Task: estimate the DFT-HSE06 result for Ba on Hf's site next to Ca on Hf's site in monoclinic HfO2 (P21/c) (remark: the host may rearrange around Ba_Hf–Ca_Hf(0); the host may rearrange around Ba_Hf(0); the host may rearrange around Ca_Hf(0)).
Answer: binding energy (Ba_Hf^0 + Ca_Hf^0 ⇌ (Ba_Hf–Ca_Hf)^0, energy released on pairing) 1.70 eV